DFT results

Calculations on W<sub>2</sub>NbZrN<sub>4</sub> (11-20) [P-6m2] (thickness t = 5.9 Å) with vdW-DF-cx yield an E<sub>vac</sub> − E<sub>F</sub> of 3.68 eV.

Calculations on CuZr<sub>2</sub>Si<sub>4</sub> (001) [Cmcm] (thickness t = 5.5 Å) with DFT (PBEsol) yield a surface energy per unit area of 2.04 J m-2.

With DFT (PBEsol), we obtain for Cu<sub>6</sub>AlTi [Pmm2] a calculated electronic band gap of 0.00 eV.

With PBEsol+D3, we obtain for Ca4H3F5 [P-43m] an orientationally averaged effective hole mass (harmonic average) of 2.132 m_0, an isotropic shear modulus μ (Hill approximation) of 38.25 GPa, a Hill-averaged Young's modulus of 96.82 GPa, a max. Γ phonon freq. (computed cell) of 996.2 cm⁻¹, a ΔE<sub>mix</sub> vs. Fm-3m CaF<sub>2</sub> and Fm-3m CaH<sub>2</sub> of 6.789 meV/atom and a ν<sub>VRH</sub> of 0.266.

Calculations on the (110) surface of Mg5Au4Ge [P4/mmm] (9.2 Å film) with r2SCAN meta-GGA yield an E<sub>vac</sub> − E<sub>F</sub> of 3.98 eV.

Calculations on Au<sub>3</sub>BaSi [I4mm] with r²SCAN+SOC yield a N(E) within ~0.2 eV of E<sub>F</sub> of 0.398 states/eV per atom.

With MACE-MPA-0 (machine-learned potential), we obtain for CdZn2STe2 [C222] an isotropic shear modulus μ (Hill approximation) of 19.16 GPa, a Hill-averaged Young's modulus of 51.27 GPa and a ν<sub>VRH</sub> of 0.338.

With DFT (PBEsol), we obtain for neutral Vac<sub>O</sub> (site 2 of 3) in vanadium pentoxide [Fdd2] (28-atom simulation cell, O-rich chemical potentials) a formation enthalpy of 5.16 eV.

Calculations on AgPt<sub>2</sub> [I4/mmm] with HISS yield a N(E) within ~0.4 eV of E<sub>F</sub> of 0.684 states/eV per atom.

With MACE-MPA-0 (machine-learned potential), we obtain for neutral Ba<sub>Ga</sub> (11-fold site) in Ga<sub>6</sub>Ni<sub>4</sub>Ba [P-6m2] (pure-element reservoirs, 33-atom supercell) a formation enthalpy of 2.76 eV.

With DFT-LDA, we obtain for SnPtY (10-10) [P-62m] (thickness t = 6.4 Å) an E<sub>vac</sub> − E<sub>F</sub> of 3.64 eV.

With EV93, we obtain for Co substituting for Cu in Ag2CuAlSe4 [I-4] (1 in 4) a N(E) within ~0.4 eV of E<sub>F</sub> of 0.594 states/eV per atom, a degree of spin polarisation around E<sub>F</sub> of 6.15 % and a highest spin moment of any atom of 1.827 μB.